Calculated properties

At the DFT (PBE) level, rhombohedral sodium magnesium manganese oxide Na₂MgMn₃O₈ (space group R3̄m) (remark: doubtful) shows a mh* (harmonic average over directions) of 5.285 mₑ.
According to DFT (PBE), rhombohedral sodium bismuth oxide NaBiO₂ (space group R3̄m) has a mh* (harmonic average over directions) of 2.574 mₑ.
At the PW91 level, monoclinic GeSiO₄ (space group P2₁/c) ([010] axis strained uniaxially by -0.5%) (remark: doubtful: the differences between the cells may be largely numerical noise or rounding) shows a mh* (harmonic average over directions) of 1.297 mₑ.
According to r²SCAN+D3(BJ), tetragonal Hg₂ClI (space group I4mm) has a mh* (harmonic average over directions) of 0.829 mₑ.
According to rev-vdW-DF2, SnPb3O4 (space group I4mm) has a mh* (harmonic average over directions) of 2.908 mₑ.
At the r²SCAN+D3(BJ) level, SrPbCl4 (space group P4/nmm) shows a mh* (harmonic average over directions) of 1.518 mₑ.
According to DFT (PBEsol), rhombohedral yttrium thallium oxide YTlO₃ (space group R32) has a mh* (harmonic average over directions) of 2.121 mₑ.
At the PBE+D3 level, trigonal SnSi₅C₆ (space group P3m1) (-1.2% (0001) biaxial strain) shows a mh* (harmonic average over directions) of 0.613 mₑ.